Computed values

Formula & Symmetry & Case & Functional & Remark & Result \\
\hline
Ti2Cu3Si(10-10) & P6_3/mmc & 12.6 Å thick film & HSEsol & - & density of electronic states g(E) within roughly 0.2 eV on either side of the Fermi level 0.361 states/eV per atom; DOS spin polarization near E_F 21.27 %; maximum site-projected spin moment 1.296 μB \\
TaRh2(0 0 1) & Cmcm & 9.7 Å thick film & r2SCAN+D3(BJ)-ATM+SOC & - & density of electronic states g(E) within roughly 0.2 eV on either side of the Fermi level 0.659 states/eV per atom \\
Ti2CF2 MXene & - & 2D slab, 1-layer slab & mBEEF & - & density of electronic states g(E) within roughly 0.2 eV on either side of the Fermi level 0.359 states/eV per atom \\
Co5Ga4Al & P4/mmm & (101) surface, 5.6 Å film & PBEsol & - & density of electronic states g(E) within roughly 0.2 eV on either side of the Fermi level 0.896 states/eV per atom; DOS spin polarization near E_F -32.97 %; maximum site-projected spin moment 1.356 μB \\
ReB2-type RuB2(10-10) & P6_3/mmc & 5.0 Å thick film & WC & doubtful & density of electronic states g(E) within roughly 0.2 eV on either side of the Fermi level 0.321 states/eV per atom \\
BaCaZn & P4/nmm & (100) surface, 9.6 Å film & HSE06 & doubtful & density of electronic states g(E) within roughly 0.2 eV on either side of the Fermi level 0.842 states/eV per atom \\
ordered Mg0.75Zn0.25Ga(1 0 0) & Immm & 7.5 Å thick film & r2SCAN & doubtful & density of electronic states g(E) within roughly 0.2 eV on either side of the Fermi level 0.348 states/eV per atom \\
TaSn2 & Fddd & (100) surface, 8.4 Å film & PBEsol & - & density of electronic states g(E) within roughly 0.2 eV on either side of the Fermi level 0.743 states/eV per atom \\
Zr4Ru(1 1 0) & I4/m & 11.0 Å thick film & v2-sregTM & - & density of electronic states g(E) within roughly 0.2 eV on either side of the Fermi level 1.048 states/eV per atom \\
YScPd2 & Fm-3m & - & PBEsol & - & density of electronic states g(E) within roughly 0.2 eV on either side of the Fermi level 0.668 states/eV per atom; mean Fermi velocity ⟨v_F⟩ 5.984 10⁵ m/s; G_Hill 30.28 GPa; Hill Young's modulus E_H 83.20 GPa; elastic stiffness constant C11 154.4 GPa; elastic stiffness constant C12 87.60 GPa \\
YCoAl2 & Cmcm & (001) surface, 3.5 Å film & r2SCAN & doubtful & density of electronic states g(E) within roughly 0.2 eV on either side of the Fermi level 0.906 states/eV per atom \\
Pt5Ni4 & C2/m & - & mBEEF & - & density of electronic states g(E) within roughly 0.2 eV on either side of the Fermi level 0.841 states/eV per atom; DOS spin polarization near E_F -39.16 %; maximum site-projected spin moment 1.108 μB \\
RuPdGa2(1 1 0) & Fm-3m & 10.7 Å thick film & LDA & doubtful & density of electronic states g(E) within roughly 0.2 eV on either side of the Fermi level 0.436 states/eV per atom \\
Sc2Ag2C(11-20) & R-3m & 9.7 Å thick film & HSE06 & - & density of electronic states g(E) within roughly 0.2 eV on either side of the Fermi level 0.390 states/eV per atom \\
FePt2Ni2(11-20) & R3m & 8.0 Å thick film & optB88-vdW & - & density of electronic states g(E) within roughly 0.2 eV on either side of the Fermi level 1.374 states/eV per atom; DOS spin polarization near E_F -65.02 %; maximum site-projected spin moment 3.134 μB \\
Hf3RhS6 & R-3 & - & PBEsol & - & density of electronic states g(E) within roughly 0.2 eV on either side of the Fermi level 0.465 states/eV per atom; G_Hill 52.28 GPa; Hill Young's modulus E_H 129.2 GPa; elastic stiffness constant C11 153.6 GPa; elastic stiffness constant C12 42.35 GPa; elastic stiffness constant C13 48.75 GPa \\
In2Sn7(10-10) & P-31m & 14.8 Å thick film & r2SCAN & - & density of electronic states g(E) within roughly 0.2 eV on either side of the Fermi level 0.456 states/eV per atom \\
La2AuCu(1 0 0) & Pmn2_1 & 9.3 Å thick film & HSE12 & doubtful & density of electronic states g(E) within roughly 0.2 eV on either side of the Fermi level 0.738 states/eV per atom \\
HfCo2B2 & I4/mmm & (100) surface, 6.8 Å film & HSE06 & - & density of electronic states g(E) within roughly 0.2 eV on either side of the Fermi level 0.323 states/eV per atom \\
YAu3Ga2 & C2/m & (001) surface, 12.7 Å film & HSE06 & - & density of electronic states g(E) within roughly 0.2 eV on either side of the Fermi level 0.381 states/eV per atom \\
Y6PdBi2(10-10) & P-62m & 7.2 Å thick film & HSE06 & - & density of electronic states g(E) within roughly 0.2 eV on either side of the Fermi level 0.791 states/eV per atom \\
ZrRh3Zn2(10-10) & P-3m1 & 7.5 Å thick film & r2SCAN & - & density of electronic states g(E) within roughly 0.2 eV on either side of the Fermi level 0.410 states/eV per atom \\
TaRh3(10-10) & P6_3/mmc & 9.5 Å thick film & r2SCAN & doubtful & density of electronic states g(E) within roughly 0.2 eV on either side of the Fermi level 0.747 states/eV per atom \\
CaLa2P & R-3m & - & r2SCAN & - & density of electronic states g(E) within roughly 0.2 eV on either side of the Fermi level 1.305 states/eV per atom; mean Fermi velocity ⟨v_F⟩ 2.050 10⁵ m/s \\
LaRhSn2 & Cmcm & (100) surface, 11.3 Å film & r2SCAN+D3(BJ)-ATM & - & density of electronic states g(E) within roughly 0.2 eV on either side of the Fermi level 0.645 states/eV per atom \\
Ti3TaMo8(0 0 1) & Immm & 9.5 Å thick film & r2SCAN & - & density of electronic states g(E) within roughly 0.2 eV on either side of the Fermi level 0.954 states/eV per atom \\
HfTi2C3 & I4/mmm & - & HSE06 & - & density of electronic states g(E) within roughly 0.2 eV on either side of the Fermi level 0.093 states/eV per atom \\
Y3Pt2Ni & P4/mmm & (110) surface, 12.1 Å film & r2SCAN+rVV10 & - & density of electronic states g(E) within roughly 0.2 eV on either side of the Fermi level 0.617 states/eV per atom \\
ZnAl(1 1 0) & P4/mmm & 9.9 Å thick film & r2SCAN & - & density of electronic states g(E) within roughly 0.2 eV on either side of the Fermi level 0.359 states/eV per atom \\
UIrSn & P-62m & (10-10) surface, 6.3 Å film & HSE06 & - & density of electronic states g(E) within roughly 0.2 eV on either side of the Fermi level 0.265 states/eV per atom; DOS spin polarization near E_F 20.25 %; maximum site-projected spin moment 2.421 μB \\
Ta3W2Mo & - & (100) film, about 8 Å thick (on the ordered crystal's own axes), with Nb for the outermost W & PBEsol & - & density of electronic states g(E) within roughly 0.2 eV on either side of the Fermi level 0.972 states/eV per atom \\
MnFe2PtNi2(1 1 0) & P4mm & 5.6 Å thick film & HISS & not the ground state; doubtful: the cells may be in different spin or electronic states, so their differences needn't come from the stated change & density of electronic states g(E) within roughly 0.2 eV on either side of the Fermi level 0.166 states/eV per atom; DOS spin polarization near E_F 32.83 %; maximum site-projected spin moment 4.429 μB \\